First-principles data

Crystal & Space group & Case & Theory & Result \\
\hline
4H-SnS2 & - & electrons in the conduction band & r²SCAN + SOC & Seebeck coefficient at 900 K (doping 1e+18 per cm³) -645 μV/K; Seebeck coefficient at 900 K (doping 1e+19 per cm³) -448 μV/K; Seebeck coefficient at 900 K (doping 1e+20 per cm³) -256 μV/K; Seebeck coefficient at 900 K (doping 1e+21 per cm³) -107 μV/K \\
Yb2CdSb2 & Cmc21 & electrons & HSE06 + SOC & Seebeck coefficient at 900 K (doping 1e+18 per cm³) -26 μV/K; Seebeck coefficient at 900 K (doping 1e+19 per cm³) -30 μV/K; Seebeck coefficient at 900 K (doping 1e+20 per cm³) -61 μV/K \\
Ti3Sc4O12 & P1, No. 1 & electrons in the conduction band & r²SCAN + SOC & Seebeck coefficient at 900 K (doping 1e+18 per cm³) -809 μV/K; Seebeck coefficient at 900 K (doping 1e+19 per cm³) -611 μV/K; Seebeck coefficient at 900 K (doping 1e+20 per cm³) -412 μV/K; Seebeck coefficient at 900 K (doping 1e+21 per cm³) -217 μV/K \\
ZnBaOTe & P6_3mc, No. 186 & holes & HSE06 + SOC & Seebeck coefficient at 900 K (doping 1e+18 per cm³) 580 μV/K; Seebeck coefficient at 900 K (doping 1e+19 per cm³) 382 μV/K; Seebeck coefficient at 900 K (doping 1e+20 per cm³) 193 μV/K; Seebeck coefficient at 900 K (doping 1e+21 per cm³) 68 μV/K \\
PdK4P2S8 & P-1, No. 2 & holes & r²SCAN + SOC & Seebeck coefficient at 900 K (doping 1e+18 per cm³) 789 μV/K; Seebeck coefficient at 900 K (doping 1e+19 per cm³) 591 μV/K; Seebeck coefficient at 900 K (doping 1e+20 per cm³) 392 μV/K; Seebeck coefficient at 900 K (doping 1e+21 per cm³) 194 μV/K \\